Al$_{2}$CuPN$_{4}$ (I$\bar{4}$2m), temperature: 300 / Boltzmann equation in PET-MAD, on a structure that the potential relaxed and DFT didn't / share of the lattice thermal conductivity that is tunnelling between modes at 300 K by the Boltzmann equation in a learned potential: 0.68 % / share of the heat-carrying phonons' scattering that is by four-phonon collisions at 300 K by the Boltzmann equation in a learned potential: 7.6 % / free path beyond which half of the heat is carried at 300 K by the Boltzmann equation in a learned potential: 149.5 nm / lattice thermal conductivity along a at 300 K by the Boltzmann equation in a learned potential: 27.14 W/(m K) / lattice thermal conductivity along b at 300 K by the Boltzmann equation in a learned potential: 27.14 W/(m K) / lattice thermal conductivity along c at 300 K by the Boltzmann equation in a learned potential: 37.91 W/(m K)